Simulation summary

At the r2SCAN+rVV10 level, monoclinic Pb2IO3F3 (#12) shows a net magnetic moment μ of 0.00 μ_B/atom.
At the r2SCAN+rVV10 with independent particles and HSE06's gap, at 589 nm level, monoclinic Li2Sn3O7 (lithium tin oxide) (#12) (gap: HSE06, wavelength: 589, thickness: 500) shows a sub-direct-gap refractive index n(589 nm) of 1.88 and a birefringence Δn at 589 nm for a photon energy below the direct gap of 0.120.